Calculated properties

[r2SCAN meta-GGA] Al3PtY4 in Pmm2, -4.5% biaxial strain in the (010) plane, other dimensions held: mean distance to the closest neighbouring atom = 2.800 Å, minimum distance from Al to its nearest neighbors = 2.659 Å, longest center-to-vertex distance in the Al coordination polyhedron = 2.971 Å
[DFT (PBEsol)] Fe2Ni2Pt3 in Cm, -3% biaxial strain in the (010) plane, other dimensions held: mean distance to the closest neighbouring atom = 2.475 Å, minimum distance from Fe to its nearest neighbors = 2.392 Å, longest center-to-vertex distance in the Fe coordination polyhedron = 2.706 Å
[DFT (PBEsol)] CoRu2Sn in F-43m, on the lattice of Fe2CoSn: mean distance to the closest neighbouring atom = 2.552 Å, average distance from the Ru site to its 8 nearest neighbors = 2.552 Å
[r2SCAN meta-GGA] NaLaZr2O6 in P4/mmm, on the lattice of NaLaPb2O6: mean distance to the closest neighbouring atom = 2.270 Å, average distance from the Zr site to its 6 nearest neighbors = 2.124 Å